Calculated properties

DFT-r2SCAN run on L21 InZrPd2, (110) face, InZrPd2-terminated, with InZrPd2 beneath finished: vacuum work function = 4.0 eV
DFT-r2SCAN run on BaSi0.75Ge0.25O3 (P212121), random alloy finished: formation energy = -3.0 eV/atom
DFT-r2SCAN run on 4H-SiC, Pt hopping between interstitial positions, q=0 finished: migration barrier in the (0 0 1) plane = 0.87 eV, migration barrier ΔE_m in all three dimensions (upper limit) = 2.44 eV
r²SCAN with HSE06 band edges run on chalcopyrite ZnGeP2, Ge vacancy, at the defect's most favorable μ limit (remark: further charges may be stable) finished: defect formation energy of the -4 charge state for E_F at the valence band edge = 8.79 eV
RPA+ on HSE06's orbitals run on α-quartz GeO2, N hopping between interstitial positions, q=+3 (remark: this method missed its lab check) finished: diffusion barrier along [0 0 1] = 1.32 eV
r²SCAN+rVV10 run on ZnTe1−xSx (x = 0.244) (F-43m), configurationally random alloy finished: average volume per atom = 26 Å^3/atom
DD-RSH-CAM run on Ca4GeN4 (P21/c), N vacancy, 4e site (0.09, 0.75, 0.51) (remark: further charges may be stable) finished: (3+/2+) thermodynamic transition level above the valence band edge = 0.86 eV, (3+/2+) thermodynamic transition level below the conduction band edge = 2.04 eV, (2+/+) thermodynamic transition level above the valence band edge = 1.24 eV, (2+/+) thermodynamic transition level below the conduction band edge = 1.66 eV, (+/0) thermodynamic transition level above the valence band edge = 2.88 eV, (+/0) thermodynamic transition level below the conduction band edge = 0.02 eV
DFT-r2SCAN run on chalcopyrite SnZnP2 finished: formation energy = -0.3 eV/atom [experiment: formation enthalpy -86.6 kJ/mol]
DFT-HSE06 run on Pd3Ta2Se8 (Pbam), Ta vacancy finished: (+/0) thermodynamic transition level above the valence band edge = 0.64 eV, (+/0) thermodynamic transition level below the conduction band edge = 0.60 eV, (0/−) thermodynamic transition level above the valence band edge = 0.81 eV, (0/−) thermodynamic transition level below the conduction band edge = 0.43 eV
r²SCAN+rVV10 with HSE06 band edges run on Mg4TeSe2S (P-4m2), N atom occupying a Se lattice site (remark: further charges may be stable) finished: (0/−) thermodynamic transition level above the valence band edge = 0.86 eV, (0/−) thermodynamic transition level below the conduction band edge = 2.00 eV
DFT-HSE06 run on tetragonal SrTiO3 (I4/mcm), (101) surface, ending in half a plane of SrO3 over Ti, SrO3 and Ti, from the bulk band edges finished: electron affinity χ = 3.5 eV [experiment: SrTiO3 (Pm-3m): electron affinity 3.9 eV]
DFT-r2SCAN run on V2Mg2CuO8 (P21/c) finished: magnetic moment per atom = 0.1 μB per atom
DFT-HSE06 run on AgCuInGaTe4 (I-4), Ag vacancy finished: (0/−) thermodynamic transition level above the valence band edge = 0.03 eV, (0/−) thermodynamic transition level below the conduction band edge = 1.08 eV
RPA+ on HSE06's orbitals run on GaAs, K migration by the interstitial mechanism, zinc-blende, charge +1 finished: migration energy barrier for 3D percolation = 1.33 eV
r²SCAN+rVV10 with HSE06 band edges run on ZnMgSe2 (Pmn21), Se self-interstitial, at the defect's most favorable μ limit finished: defect formation energy of the +1 charge state for E_F at the valence band edge = 1.43 eV, defect formation energy of the 0 charge state for E_F at the valence band edge = 1.89 eV, defect formation energy of the -1 charge state for E_F at the valence band edge = 4.76 eV, defect formation energy of the -2 charge state for E_F at the valence band edge = 7.77 eV
DD-RSH-CAM run on Be5Te3Se2 (I-4m2), Te vacancy, Wyck. 4f, x/a = 0, y/b = 0.5, z/c = 0.64 (remark: further charges may be stable) finished: (2+/+) thermodynamic transition level above the valence band edge = 1.43 eV, (2+/+) thermodynamic transition level below the conduction band edge = 1.53 eV, (+/0) thermodynamic transition level above the valence band edge = 1.55 eV, (+/0) thermodynamic transition level below the conduction band edge = 1.40 eV, (0/2−) thermodynamic transition level above the valence band edge = 2.66 eV, (0/2−) thermodynamic transition level below the conduction band edge = 0.29 eV
DFT-r2SCAN run on WMg2O5 (Cmcm), (010) face, terminated by 2 O, with 2 Mg beneath finished: Δz of surface O (positive away from the slab center) = 0.03 Å
DFT-HSE06 run on CsDyS4 (P4/nbm), S vacancy (remark: further charges may be stable; 4f levels left out) finished: (0/2−) thermodynamic transition level above the valence band edge = 1.67 eV, (0/2−) thermodynamic transition level below the conduction band edge = 0.32 eV
DFT-r2SCAN run on Ti2Co6B (Fm-3m) finished: closest Co–B contact distance = 1.91 Å, closest Ti–Co contact distance = 2.58 Å
r²SCAN+rVV10 run on TbH2Br (R-3m) (remark: 4f levels left out) finished: theoretical E_g (monolayer) = 2.09 eV, theoretical minimum direct band gap of the monolayer = 2.28 eV
r²SCAN with HSE06 band edges run on Cu8SiSe6 (Pmn21), Al atom occupying a Si lattice site, at the defect's most favorable μ limit (remark: By its imaginary polar vibration the perfect crystal would distort at 0 K, and these numbers are for the undistorted form) finished: defect formation energy of the 0 charge state for E_F at the valence band edge = 0.87 eV, defect formation energy of the -1 charge state for E_F at the valence band edge = 0.90 eV
DFT-r2SCAN run on zircon-type CrDyO4, (110) face, terminated by 2 O, with DyCr beneath finished: vacuum work function = 5.0 eV
r²SCAN+rVV10 run on Sc7NiBr12 (R-3) finished: magnetic moment per atom = 0.1 μB per atom
r²SCAN+rVV10 run on ramanite-(Rb) (RbB5O6(OH)4·2H2O), (010) face, H-terminated, with H beneath, from the bulk band edges finished: VBM depth below vacuum = 7.0 eV